DFT results

Q: What does DFT-r2SCAN give for AuAsTeO6 (space group P-31c)?
A: The number of electrons in occupied 5d states per Au atom is 9.8, the gold 5d band centre (filled states only, Fermi level at zero) is -1.21 eV, the number of electrons in occupied 4s states per As atom is 0.7, the arsenic 4s band centre (filled states only, Fermi level at zero) is -11.66 eV, the number of electrons in occupied 4p states per As atom is 1.2 and the arsenic 4p band centre (filled states only, Fermi level at zero) is -7.45 eV.

Task: estimate the DFT-r2SCAN result for RuV₂Ta (space group F4̄3m, no. 216).
Answer: number of electrons in occupied 5d states per Ta atom 4.0, tantalum 5d band centre (filled states only, Fermi level at zero) -2.56 eV, number of electrons in occupied 3d states per V atom 3.9, vanadium 3d band centre (filled states only, Fermi level at zero) -1.58 eV, number of electrons in occupied 4d states per Ru atom 7.2 and ruthenium 4d band centre (filled states only, Fermi level at zero) -3.21 eV

Task: estimate the DFT-r2SCAN result for Ga₂Mg₅As₆ (space group Pbam, no. 55).
Answer: number of electrons in occupied 4s states per Ga atom 1.1, gallium 4s band centre (filled states only, Fermi level at zero) -7.94 eV, number of electrons in occupied 4p states per Ga atom 2.0, number of electrons in occupied 4s states per As atom 1.7, arsenic 4s band centre (filled states only, Fermi level at zero) -11.16 eV and number of electrons in occupied 4p states per As atom 4.3

Q: What does DFT-r2SCAN give for K2In2SnO6 (space group C2/m)?
A: The number of electrons in occupied 3p states per K atom is 6.0, the K 3p-band center vs. VBM (occupied states) is -11.88 eV, the number of electrons in occupied 5s states per In atom is 0.6, the In 5s-band center vs. VBM (occupied states) is -4.13 eV, the number of electrons in occupied 5p states per In atom is 0.7 and the In 5p-band center vs. VBM (occupied states) is -2.44 eV.

Task: estimate the DFT-r2SCAN result for Mg2PdAu8 (space group C2/m).
Answer: number of electrons in occupied 4d states per Pd atom 9.6, palladium 4d band centre (filled states only, Fermi level at zero) -2.59 eV, number of electrons in occupied 5d states per Au atom 9.8 and gold 5d band centre (filled states only, Fermi level at zero) -4.51 eV

Q: What does r²SCAN+U+rVV10 give for fresnoite-type N₂H₈V₃O₈?
A: The number of electrons in occupied 2p states per O atom is 4.8 and the O 2p-band center vs. VBM (occupied states) is -3.91 eV.

Task: estimate the r²SCAN+rVV10 result for NiCu₂GeTe₄ (space group I4̄2m, no. 121).
Answer: number of electrons in occupied 3d states per Cu atom 9.8, copper 3d band centre (filled states only, Fermi level at zero) -2.75 eV, number of electrons in occupied 3d states per Ni atom 8.9, nickel 3d band centre (filled states only, Fermi level at zero) -1.79 eV, number of electrons in occupied 4s states per Ge atom 1.5 and germanium 4s band centre (filled states only, Fermi level at zero) -9.21 eV

Q: What does DFT-r2SCAN give for Cu₂Mg₅La (space group Immm, no. 71)?
A: The number of electrons in occupied 5d states per La atom is 2.7, the lanthanum 5d band centre (filled states only, Fermi level at zero) is -1.44 eV, the number of electrons in occupied 4f states per La atom is 0.1, the lanthanum 4f band centre (filled states only, Fermi level at zero) is -1.19 eV, the number of electrons in occupied 3d states per Cu atom is 9.8 and the copper 3d band centre (filled states only, Fermi level at zero) is -3.12 eV.

Q: What does DFT-r2SCAN give for ZnCu₂La (space group R3m, no. 160)?
A: The number of electrons in occupied 5d states per La atom is 2.5, the lanthanum 5d band centre (filled states only, Fermi level at zero) is -1.93 eV, the number of electrons in occupied 4f states per La atom is 0.2, the lanthanum 4f band centre (filled states only, Fermi level at zero) is -1.71 eV, the number of electrons in occupied 3d states per Cu atom is 9.8 and the copper 3d band centre (filled states only, Fermi level at zero) is -3.17 eV.

Q: What does DFT-r2SCAN give for lithium praseodymium double tungstate (space group P1̄, no. 2)?
A: The number of electrons in occupied 5d states per Pr atom is 1.1, the Pr 5d-band center vs. VBM (occupied states) is -2.78 eV, the number of electrons in occupied 5d states per W atom is 3.1, the W 5d-band center vs. VBM (occupied states) is -3.78 eV, the number of electrons in occupied 2p states per O atom is 4.8 and the O 2p-band center vs. VBM (occupied states) is -2.02 eV.

Task: estimate the DFT-r2SCAN result for Tl₂Au₂Rb (space group C2/m, no. 12).
Answer: number of electrons in occupied 4p states per Rb atom 6.0, rubidium 4p band centre (filled states only, Fermi level at zero) -12.31 eV, number of electrons in occupied 5d states per Au atom 9.7, gold 5d band centre (filled states only, Fermi level at zero) -4.31 eV, number of electrons in occupied 6s states per Tl atom 1.7 and thallium 6s band centre (filled states only, Fermi level at zero) -6.22 eV

Q: What does DFT-r2SCAN give for Ga₂RhMgSc₄ (space group R3̄m, no. 166)?
A: The number of electrons in occupied 4p states per Ga atom is 2.9 and the gallium 4p band centre (filled states only, Fermi level at zero) is -2.36 eV.

Task: estimate the DFT-r2SCAN result for UK₄O₅ (space group P1̄, no. 2).
Answer: number of electrons in occupied 2p states per O atom 4.8 and O 2p-band center vs. VBM (occupied states) -1.45 eV

Q: What does DFT-r2SCAN give for LaH(CN₂) (space group P2₁/m, no. 11)?
A: The number of electrons in occupied 2p states per N atom is 3.8, the N 2p-band center vs. VBM (occupied states) is -3.22 eV, the number of electrons in occupied 1s states per H atom is 1.2 and the H 1s-band center vs. VBM (occupied states) is -1.18 eV.

Task: estimate the r²SCAN+rVV10 result for MgSb (space group Pnma, no. 62).
Answer: number of electrons in occupied 5s states per Sb atom 1.8, antimony 5s band centre (filled states only, Fermi level at zero) -9.26 eV, number of electrons in occupied 5p states per Sb atom 4.3 and antimony 5p band centre (filled states only, Fermi level at zero) -2.51 eV

Task: estimate the DFT-r2SCAN result for Sn₂Ca₆ON (space group Fm3̄m, no. 225).
Answer: number of electrons in occupied 5s states per Sn atom 1.7, tin 5s band centre (filled states only, Fermi level at zero) -6.45 eV, number of electrons in occupied 5p states per Sn atom 4.3, tin 5p band centre (filled states only, Fermi level at zero) -0.88 eV, number of electrons in occupied 2p states per O atom 5.4 and oxygen 2p band centre (filled states only, Fermi level at zero) -3.75 eV

Q: What does DFT-r2SCAN give for Ba₂PdAs₂O₈ (space group C2/m, no. 12)?
A: The number of electrons in occupied 4p states per As atom is 1.2, the As 4p-band center vs. VBM (occupied states) is -5.29 eV, the number of electrons in occupied 2p states per O atom is 5.0 and the O 2p-band center vs. VBM (occupied states) is -3.13 eV.

Q: What does DFT-r2SCAN give for In₃Pt₂IrMg₃ (space group P6̄2m, no. 189)?
A: The number of electrons in occupied 5d states per Ir atom is 8.3, the iridium 5d band centre (filled states only, Fermi level at zero) is -2.57 eV, the number of electrons in occupied 5d states per Pt atom is 9.3, the platinum 5d band centre (filled states only, Fermi level at zero) is -3.11 eV, the number of electrons in occupied 5s states per In atom is 1.3 and the indium 5s band centre (filled states only, Fermi level at zero) is -6.11 eV.

Task: estimate the r²SCAN+rVV10 result for C₁₄H₂₂ (space group P2₁/c, no. 14).
Answer: number of electrons in occupied 2p states per C atom 3.2, C 2p-band center vs. VBM (occupied states) -4.38 eV, number of electrons in occupied 1s states per H atom 0.7 and H 1s-band center vs. VBM (occupied states) -4.99 eV

Q: What does r²SCAN+rVV10 give for NbMn₂Te₃ (space group P2₁/m, no. 11)?
A: The number of electrons in occupied 5p states per Te atom is 4.5 and the Te 5p-band center vs. VBM (occupied states) is -3.30 eV.

Task: estimate the DFT-r2SCAN result for Pd₂BaF₈ (space group C2/m, no. 12).
Answer: number of electrons in occupied 5p states per Ba atom 5.9, Ba 5p-band center vs. VBM (occupied states) -9.86 eV, number of electrons in occupied 4d states per Pd atom 7.9, Pd 4d-band center vs. VBM (occupied states) -2.55 eV, number of electrons in occupied 2p states per F atom 5.6 and F 2p-band center vs. VBM (occupied states) -3.09 eV

Task: estimate the DFT-r2SCAN result for OsCoCsP₂ (space group I4̄m2, no. 119).
Answer: number of electrons in occupied 3p states per P atom 3.7 and phosphorus 3p band centre (filled states only, Fermi level at zero) -4.04 eV

Task: estimate the DFT-r2SCAN result for Sc2BiP (space group R-3m).
Answer: number of electrons in occupied 3d states per Sc atom 1.8, scandium 3d band centre (filled states only, Fermi level at zero) -2.42 eV, number of electrons in occupied 6s states per Bi atom 1.7, bismuth 6s band centre (filled states only, Fermi level at zero) -10.87 eV, number of electrons in occupied 6p states per Bi atom 3.9 and bismuth 6p band centre (filled states only, Fermi level at zero) -2.35 eV

Task: estimate the DFT-r2SCAN result for Pu₂RhKS₄ (space group Cmcm, no. 63).
Answer: number of electrons in occupied 3p states per K atom 6.0, potassium 3p band centre (filled states only, Fermi level at zero) -14.30 eV, number of electrons in occupied 4d states per Rh atom 8.1, rhodium 4d band centre (filled states only, Fermi level at zero) -2.43 eV, number of electrons in occupied 6d states per Pu atom 2.2 and number of electrons in occupied 5f states per Pu atom 5.3

Q: What does DFT-r2SCAN give for SrBi2HfO6 (space group R3)?
A: The number of electrons in occupied 6s states per Bi atom is 1.8, the Bi 6s-band center vs. VBM (occupied states) is -8.26 eV, the number of electrons in occupied 6p states per Bi atom is 1.4, the Bi 6p-band center vs. VBM (occupied states) is -3.54 eV, the number of electrons in occupied 5d states per Hf atom is 1.7 and the Hf 5d-band center vs. VBM (occupied states) is -3.12 eV.

Q: What does DFT-r2SCAN give for BaAgZnGa2 (space group I-4m2)?
A: The number of electrons in occupied 4s states per Ga atom is 1.5, the gallium 4s band centre (filled states only, Fermi level at zero) is -6.17 eV, the number of electrons in occupied 4p states per Ga atom is 2.8 and the gallium 4p band centre (filled states only, Fermi level at zero) is -2.25 eV.

Q: What does r²SCAN+rVV10 give for Na2LiLaI6 (space group R3)?
A: The number of electrons in occupied 5d states per La atom is 1.7, the number of electrons in occupied 4f states per La atom is 0.2, the La 4f-band center vs. VBM (occupied states) is -0.63 eV, the number of electrons in occupied 5p states per I atom is 5.5 and the I 5p-band center vs. VBM (occupied states) is -1.04 eV.

Q: What does r²SCAN+U give for NdNiB5O10 (space group P21/c)?
A: The number of electrons in occupied 5d states per Nd atom is 1.1, the Nd 5d-band center vs. VBM (occupied states) is -2.99 eV, the number of electrons in occupied 3d states per Ni atom is 8.2, the Ni 3d-band center vs. VBM (occupied states) is -2.46 eV, the number of electrons in occupied 2p states per B atom is 1.1 and the B 2p-band center vs. VBM (occupied states) is -5.33 eV.

Task: estimate the DFT-r2SCAN result for Ir₄La₂GeAs₃ (space group P4̄m2, no. 115).
Answer: number of electrons in occupied 4p states per As atom 3.4 and arsenic 4p band centre (filled states only, Fermi level at zero) -4.94 eV

Task: estimate the DFT-r2SCAN result for Ti6ZnSn (space group Pm-3).
Answer: number of electrons in occupied 5p states per Sn atom 3.3 and tin 5p band centre (filled states only, Fermi level at zero) -3.27 eV

Task: estimate the DFT-r2SCAN result for Au₈PdCa₃ (space group R3m, no. 160).
Answer: number of electrons in occupied 4d states per Pd atom 9.7, palladium 4d band centre (filled states only, Fermi level at zero) -1.81 eV, number of electrons in occupied 5d states per Au atom 9.8 and gold 5d band centre (filled states only, Fermi level at zero) -4.88 eV

Q: What does DFT-r2SCAN give for In₂NiY₅ (space group Pbam, no. 55)?
A: The number of electrons in occupied 5p states per In atom is 2.6 and the indium 5p band centre (filled states only, Fermi level at zero) is -1.53 eV.